Computed values

B-N bond hydrolysis of B(NH2)2-NHB(NH2)2 (BN cluster model) in water with H3PO4 assistance (extra explicit waters: 3, etchant: 1 M, mechanism: associative, path: alternative to the lowest found) was studied in r2SCAN-D4/SMD//B3LYP-D4 (remark: this method missed its lab check), where its maximum Gibbs energy rise from the reactants or any minimum to a later transition state at 25 °C equals 58.6 kJ mol⁻¹.
the wet-etch step in which aqueous H3O⁺ hydrolyzes the Si-C bond of a SiF3-CH2CH2SiH3 cluster representing SiC or SiCO (1 M etchant, 3 more waters treated explicitly, associative channel) was studied in ωB97M-V/C-PCM//B3LYP-D4 (remark: this method missed its lab check; probably too high, as the hydronium must stay beside the bond), where its maximum Gibbs energy rise from the reactants or any minimum to a later transition state at 25 °C equals 197.1 kJ mol⁻¹ and its log10 of the pseudo-first-order Eyring rate constant per bond in s⁻¹ at 25 °C and 1 mol/L etchant equals -21.7.
Within ωB97M-V/C-PCM//B3LYP-D4, the aqueous cleavage of the Si-O bond of Si(OH)3-OAl(OH)3⁻ (a cluster model of a silicate of Al) by water (helped by H3PO4) (extra explicit waters: 3, etchant: 1 M, mechanism: associative, path: alternative to the lowest found) (remark: this method missed its lab check; the metal has fewer neighbors than in many solids, so may react far more easily than its film; the metal may hold too few waters; forms with a further bridge, which can be much lower, were left out) is found to have a maximum Gibbs energy rise from the reactants or any minimum to a later transition state at 25 °C of 81.7 kJ mol⁻¹.
Within PBE0-D3(BJ)/SMD//B3LYP-D4, the aqueous cleavage of the Si-Ge bond of Si(GeH3)(OH)2-GeH3 (a cluster model of SiGe) by OH⁻ (no further explicit waters, etchant at 1 mol/L, associative path) (remark: this method missed its lab check; with so few waters the barrier may be far off; ωB97M-V's barriers for Ge and SiGe are far above those from measured etch rates) is found to have a maximum Gibbs energy rise from the reactants or any minimum to a later transition state at 25 °C of 60.5 kJ mol⁻¹ and a log10 of the pseudo-first-order Eyring rate constant per bond in s⁻¹ at 25 °C and 1 mol/L etchant of 2.2.
Within LC-ωPBE-D3(BJ)/SMD//B3LYP-D4, aqueous-phase oxidation by H2O2 of the Si-H bond in silicon modeled as a Si(SiH3)3-H cluster (extra explicit H2O: 2, etchant: 1 mol/L, reaction type: multistep oxidation) (remark: this method missed its lab check) is found to have a maximum Gibbs energy rise from the reactants or any minimum to a later transition state at 25 °C of 161.9 kJ mol⁻¹ and a log10 of the pseudo-first-order Eyring rate constant per bond in s⁻¹ at 25 °C and 1 mol/L etchant of -15.6.
the aqueous cleavage of the Ge-O bond of Ge(OH)3-OGe(OH)3 (a cluster model of GeO2) by water (6 further explicit waters, in pure water, an alternative to the lowest path found, associative path) was studied in LC-ωPBE-D3(BJ)/SMD//B3LYP-D4 (remark: this method missed its lab check), where its maximum Gibbs energy rise from the reactants or any minimum to a later transition state at 25 °C equals 40.9 kJ mol⁻¹.
the aqueous cleavage of the Si-O bond of Si(CH3)(OH)2-OSiH3 (a cluster model of a low-k organosilicate) by acetic acid (1 M etchant, 3 more waters treated explicitly, associative channel) was studied in r2SCAN-D4/SMD//B3LYP-D4 (remark: this method missed its lab check), where its maximum Gibbs energy rise from the reactants or any minimum to a later transition state at 25 °C equals 82.3 kJ mol⁻¹ and its log10 of the pseudo-first-order Eyring rate constant per bond in s⁻¹ at 25 °C and 1 mol/L etchant equals -1.6.
Within ωB97M-V/C-PCM//B3LYP-D4, aqueous-phase Si–N bond breaking by HF in silicon nitride modeled by the Si(OH)3-NHSiH3 cluster (1 M etchant, 2 more waters treated explicitly, associative channel) (remark: this method missed its lab check; ωB97M-V's Si-N barriers are far below those from measured etch rates) is found to have a maximum Gibbs energy rise from the reactants or any minimum to a later transition state at 25 °C of 59.2 kJ mol⁻¹ and a log10 of the pseudo-first-order Eyring rate constant per bond in s⁻¹ at 25 °C and 1 mol/L etchant of 2.4.
hydrolytic Si–O bond scission of Si(OH)3-OH by H3O⁺ in aqueous acid (extra explicit waters: 4, etchant: 1 M, mechanism: associative, path: alternative to the lowest found) was studied in LC-ωPBE-D3(BJ)/SMD//B3LYP-D4 (remark: this method missed its lab check; probably too high, as the hydronium must stay beside the bond), where its maximum Gibbs energy rise from the reactants or any minimum to a later transition state at 25 °C equals 77.3 kJ mol⁻¹.
Within PBE0-D3(BJ)/SMD//B3LYP-D4, Si-Si oxidation in the Si(SiH3)(OH)2-SiH3 silicon cluster model by H2O2(aq) (1 M etchant, 6 extra explicit solvent waters, competing path to the lowest found, oxidation in multiple steps) (remark: this method missed its lab check) is found to have a maximum Gibbs energy rise from the reactants or any minimum to a later transition state at 25 °C of 80.9 kJ mol⁻¹.
aqueous Si-N scission of Si(NH2)F2-N(SiH3)2 (SiN cluster model) by 2 HF (3 additional explicit water molecules, 1 M preassociated etchant, alternative associative pathway, not the lowest path found) was studied in r2SCAN-D4/SMD//B3LYP-D4 (remark: this method missed its lab check; rough, as a constrained structure stands in for a saddle; ωB97M-V's Si-N barriers are far below those from measured etch rates), where its maximum Gibbs energy rise from the reactants or any minimum to a later transition state at 25 °C equals 36.4 kJ mol⁻¹.
Within ωB97M-V/C-PCM//B3LYP-D4, Ge–Ge scission by HF in aqueous media (germanium modeled as the Ge(GeH3)(OH)2–GeH3 cluster) (extra explicit waters: 4, etchant: 1 M, mechanism: associative, path: alternative to the lowest found) (remark: this method missed its lab check; the vibrations don't confirm a saddle; ωB97M-V's barriers for Ge and SiGe are far above those from measured etch rates) is found to have a maximum Gibbs energy rise from the reactants or any minimum to a later transition state at 25 °C of 143.8 kJ mol⁻¹.
Within r2SCAN-D4/SMD//B3LYP-D4, oxidation of the Si-H bond of Si(SiH3)2F-H by H2O2 in F⁻-containing aqueous solution, Si(SiH3)2F-H modelling Si (multi-step oxidation pathway, 3 extra explicit waters, 1 mol L⁻¹ pre-associated etchant) (remark: this method missed its lab check) is found to have a Gibbs free energy barrier at 25 °C (largest rise from the reactants or any preceding minimum, including off-path minima) of 31.3 kJ mol⁻¹ and a log10(k_Eyring/s⁻¹) per bond at 25 °C with 1 mol/L pre-associated etchant of 7.3.
Ga–As bond cleavage in Ga(OH)2(H2O)-AsH2 (a cluster model of GaAs) by HF in aqueous solution (no additional explicit H2O molecules, 1 mol/L etchant, path in which the incoming group first binds to the metal) was studied in DLPNO-CCSD(T)/CBS//B3LYP-D4 plus ωB97M-V/SMD solvation (remark: this method missed its lab check; the metal has fewer neighbors than in many solids, so may react far more easily than its film; the metal may hold too few waters; ωB97M-V's barriers on metals are below measured ones), where its maximum Gibbs energy rise from the reactants or any minimum to a later transition state at 25 °C equals 94.9 kJ mol⁻¹ and its log10 of the pseudo-first-order Eyring rate constant per bond in s⁻¹ at 25 °C and 1 mol/L etchant equals -3.8.
the aqueous oxidation of the Si-Si bond of SiH2(NH2)-SiH3 (a cluster model of silicon-rich nitride) by HO2⁻ (extra explicit H2O: 3, etchant: 1 mol/L, reaction type: multistep oxidation) was studied in PBE0-D3(BJ)/SMD//B3LYP-D4 (remark: this method missed its lab check; probably overstates the barrier, as another protonated group would leave first), where its Gibbs free energy barrier at 25 °C (largest rise from the reactants or any preceding minimum, including off-path minima) equals 40.9 kJ mol⁻¹ and its log10 of the pseudo-first-order Eyring rate constant per bond in s⁻¹ at 25 °C and 1 mol/L etchant equals 5.6.
Within r2SCAN-D4/SMD//B3LYP-D4, the aqueous cleavage of the Ge-Ge bond of GeH(GeH3)2-GeH3 (a cluster model of germanium) by HF with H3O⁺ (3 further explicit waters, etchant at 1 mol/L, its parts already together, dissociative path) (remark: this method missed its lab check; ωB97M-V's barriers for Ge and SiGe are far above those from measured etch rates) is found to have a maximum Gibbs energy rise from the reactants or any minimum to a later transition state at 25 °C of 165.1 kJ mol⁻¹ and a log10(k_Eyring/s⁻¹) per bond at 25 °C with 1 mol/L pre-associated etchant of -16.1.
the aqueous cleavage of the Si-O bond of SiF-O at a corner of the prism Si6O9, on the edge between its two triangles, whose other corners bear H (a cluster model of SiO2) by F⁻ (1 M etchant, 3 more waters treated explicitly, associative channel) was studied in ωB97M-V/C-PCM//B3LYP-D4 (remark: this method missed its lab check), where its maximum Gibbs energy rise from the reactants or any minimum to a later transition state at 25 °C equals 52.2 kJ mol⁻¹ and its log10 of the pseudo-first-order Eyring rate constant per bond in s⁻¹ at 25 °C and 1 mol/L etchant equals 3.6.
Within ωB97M-V/SMD//B3LYP-D4, the aqueous scission of the indium–nitrogen bond in In(NH2)2(NH3)-NHIn(NH2)2(NH3) (a molecular model for InN) by HF in the presence of H3O⁺ (3 extra waters included explicitly, relative to the preassociated etchant at 1 M, direct path without adduct, other than the lowest found) (remark: this method missed its lab check; the metal has fewer neighbors than in many solids, so may react far more easily than its film; the metal may hold too few waters; ωB97M-V's barriers on metals are below measured ones; forms with a further bridge, which can be much lower, were left out) is found to have a maximum Gibbs energy rise from the reactants or any minimum to a later transition state at 25 °C of 89.8 kJ mol⁻¹.
the Si-H bond of SiH2(NH2)-H, a model cluster for hydrogen-rich nitride or polysilazane, oxidized by aqueous HO2⁻ (extra explicit H2O: 3, etchant: 1 mol/L, reaction type: multistep oxidation) was studied in LC-ωPBE-D3(BJ)/SMD//B3LYP-D4 (remark: this method missed its lab check; probably overstates the barrier, as another protonated group would leave first), where its maximum Gibbs energy rise from the reactants or any minimum to a later transition state at 25 °C equals 96.2 kJ mol⁻¹ and its log10 of the pseudo-first-order Eyring rate constant per bond in s⁻¹ at 25 °C and 1 mol/L etchant equals -4.1.
Within r2SCAN-D4/SMD//B3LYP-D4, aq. H2O2 oxidation of AlCl2(H2O)-SbH2 (Al-Sb bond, AlSb cluster model) (extra explicit H2O: 3, etchant: 1 mol/L, reaction type: multistep oxidation) (remark: this method missed its lab check; the metal has fewer neighbors than in many solids, so may react far more easily than its film; the metal may hold too few waters; ωB97M-V's barriers on metals are below measured ones) is found to have a maximum Gibbs energy rise from the reactants or any minimum to a later transition state at 25 °C of 18.0 kJ mol⁻¹ and a log10 of the pseudo-first-order Eyring rate constant per bond in s⁻¹ at 25 °C and 1 mol/L etchant of 9.6.
Within r2SCAN-D4/SMD//B3LYP-D4, the silicon nitride wet-etch step in which aqueous F⁻ with NH4⁺ breaks the Si-N bond of the model cluster Si(NHSiH3)F2-NHSiH3 (3 additional explicit water molecules, 1 M preassociated etchant, alternative associative pathway, not the lowest path found) (remark: this method missed its lab check; ωB97M-V's Si-N barriers are far below those from measured etch rates) is found to have a maximum Gibbs energy rise from the reactants or any minimum to a later transition state at 25 °C of 54.6 kJ mol⁻¹.
Within r2SCAN-D4/SMD//B3LYP-D4, Mo–O bond cleavage in MoO2(OH)-OMoO2OH (a cluster model of MoO3) by H3PO4 in aqueous solution (1 M etchant, 4 extra explicit solvent waters, competing path to the lowest found, bond from metal to incoming group forms first) (remark: this method missed its lab check; the metal has fewer neighbors than in many solids, so may react far more easily than its film; the metal may hold too few waters; ωB97M-V's barriers on metals are below measured ones; forms with a further bridge, which can be much lower, were left out) is found to have a maximum Gibbs energy rise from the reactants or any minimum to a later transition state at 25 °C of 37.7 kJ mol⁻¹.
Within LC-ωPBE-D3(BJ)/SMD//B3LYP-D4, the aqueous cleavage of the Ge-O bond of Ge(GeH3)3-OH (a cluster model of germanium) by HF2⁻ (3 further explicit waters, etchant at 1 mol/L, associative path) (remark: this method missed its lab check) is found to have a maximum Gibbs energy rise from the reactants or any minimum to a later transition state at 25 °C of 44.1 kJ mol⁻¹ and a log10 of the pseudo-first-order Eyring rate constant per bond in s⁻¹ at 25 °C and 1 mol/L etchant of 5.1.
Within ωB97M-V/SMD//B3LYP-D4, Si–Si bond breaking by HF attack on SiH(SiH3)2-SiH3 in water (cluster model for Si) (extra explicit H2O: 6, etchant: 1 mol/L, pathway: direct, no adduct) (remark: this method missed its lab check) is found to have a maximum Gibbs energy rise from the reactants or any minimum to a later transition state at 25 °C of 117.0 kJ mol⁻¹, a log10 of the pseudo-first-order Eyring rate constant per bond in s⁻¹ at 25 °C and 1 mol/L etchant of -7.7 and a dilute-limit log k at 25 °C (k = second-order Eyring rate constant per bond in M⁻¹ s⁻¹) of -7.7.